bare W(110) versus amorphous Si2N2O with 1.7 NH2, 3.4 OH and 3.4 NH per nm², initial uptake of tetrakis(dimethylamido)hafnium after the inhibitor aniline (100 Pa; a layer with a one-molecule gap in each cell wherever it stays), precursor partial pressure 10 Pa; transition-state theory on r2SCAN+rVV10 (no better than guessing on published processes) (remark: this method missed its lab check on sticking probabilities; first steps on ideal surfaces, not a film's selectivity; one patch of a glass that a learned potential made; the limits are for a further step that takes 1 s or no time; the slab has a lower form; this approach missed its lab check on selectivity; uptake on W(110) may be too high); lower limit of log10 of the uptake rate on W(110) over that on Si2N2O (350 °C): 2.0; upper limit of log10 of the uptake rate on W(110) over that on Si2N2O (350 °C): 3